| compound | space group | functional | remark | directionally averaged hole effective mass (harmonic mean) [m_0] |
|---|---|---|---|---|
| Sr3Ta2O8 | R-3m | LDA | doubtful | 2.128 |